unpassivated germanium (100) in the p(2×2) tilted-dimer structure, S atom (in F2S; bonded to 2 F, and to Ge of the surface) of reacted SF4 (split into F2S (on Ge) and 2 × F (on Ge)), surface concentration Γ = 0.78 nm⁻² by r²SCAN+rVV10 (remark: other products may be lower) → r(S-F) 1.61 Å, S(adsorbate)-Ge(surface) bond distance 2.28 Å, Δz above the uppermost heavy atom of the adsorbate-free surface 1.2 Å